LAK on r2SCAN geometries predicts that an O atom (bonded to 1 In, 1 Ga and 2 Zn at 1.88 to 2.29 Å) in a-InGaZnO4 (cooling rate 270 K/ps) (non-defective cell, melt-quench realization 2) (remark: such values missed their lab check; a learned potential made the glass) has a quadrupole coupling C_Q of ¹⁷O of 3.66 MHz.